W-site Nb next to a Se-site C in an unsupported 2H-WSe<sub>2</sub> monolayer by HSE06 (remark: such sites, shapes and spins missed their lab check) -> net Bader charge of Nb in the -1 charge state 1.58 e, nearest-neighbour C–W distance in charge state -1 2.02 Å, net Bader charge of C in the -1 charge state -1.11 e, total spin magnetisation (q = -2) 1 μ_B, nearest-neighbour Nb–C distance in charge state -2 2.09 Å, net Bader charge of Nb in the -2 charge state 1.58 e